Formula; Symmetry; Method; ΔH_f [eV per atom]
cubic Cl6 Cs2 S1; Fm-3m, cubic; r2SCAN+rVV10; -1.31
monoclinic Ca2 O6 Pu1 Rb3; C2/m, monoclinic; r2SCAN; -2.61
V2MoCr3; Cmmm; r2SCAN; 0.05
monoclinic Ag3 Cl8 Na2; C2/m, monoclinic; r2SCAN+rVV10; -1.02
TlUV2O8; P-3m1; r2SCAN+U; -2.53
Ba2ErBiO6; C2/m; r2SCAN; -2.70
Sc4SiC2Sb; P-6m2; r2SCAN; -0.75
orthorhombic Al2 Y3 Zn9; Immm, orthorhombic; r2SCAN; -0.41
monoclinic C3 Hf4 Nb2 Sn3; C2/c, monoclinic; r2SCAN; -0.72
orthorhombic La4 N2 P1; Cmcm, orthorhombic; r2SCAN; -1.36
monoclinic Ag1 Cl6 Pu1 Tl2; P2_1/c, monoclinic; r2SCAN+U; -1.59
orthorhombic Mn1 Pt5 Sc6; Immm, orthorhombic; r2SCAN; -1.12
monoclinic F12 Sr1 Tl2 V3; C2/m, monoclinic; r2SCAN+U; -3.09
Rb2(OH)Br; P21/m; r2SCAN+rVV10; -1.66
tetragonal Ba2 Pd1 Sr2; P4/mmm, tetragonal; r2SCAN; -0.27
Nb5H4; I4/m; r2SCAN; -0.24
orthorhombic Ag3 Ga2 Sn1; Cmcm, orthorhombic; r2SCAN; 0.09
monoclinic Ac2 Al1 O6 V1; C2/m, monoclinic; r2SCAN+U; -3.47
orthorhombic Ni3 Rh3 Ta2; Pmmm, orthorhombic; r2SCAN; -0.50
rhombohedral As1 Au2 Bi1; R-3m, rhombohedral; r2SCAN; 0.08
orthorhombic La1 P3 Si1; Pna2_1, orthorhombic; r2SCAN; -0.87
monoclinic Au4 Ba3 Sr2; C2/m, monoclinic; r2SCAN; -0.69
Ca2ScPuN4; P2/m; r2SCAN; -1.53
tetragonal Cu1 Pt1 Zr1; I4mm, tetragonal; r2SCAN; -0.75